Calculated properties

Formula; Case; Functional; Remark; Atomic spin population (Voronoi partitioning) [electrons]
monoclinic hafnium oxide; complex formed by a substitutional aluminum impurity at the hafnium site and a substitutional silicon impurity at the hafnium site (Al_Hf–Si_Hf), charge 0, spin 1/2, about C1 symmetry, nucleus: Hf with 7 O at 2.02 to 2.29 Å, 2.15 Å from the atom with the most spin; PBEsol on HSE06 geometries; a lower, rearranged state exists; -0.001
3C-silicon carbide; substitutional silver impurity at the silicon site (Ag_Si), 3C polytype, charge 0, spin 3/2, about Td symmetry, nucleus: Si with 4 C at 1.85 to 1.89 Å, 3.12 Å from the atom with the most spin, mean of 12 alike; PBEsol on HSE06 geometries; -; 0.018